Computed values

According to PET-OMat-S (machine-learned potential), PtAuSn2 in P-3m1 has a lowest optical phonon at the zone centre (negative if imaginary) of 54.38 cm⁻¹.

According to PBE, tetragonal Ni3Co3FePd in P4mm has a density of states within about 0.2 eV of the Fermi level of 1.151 states/eV per atom, a spin polarisation near the Fermi level of -70.94 % and a largest spin moment on one atom of 2.710 μB.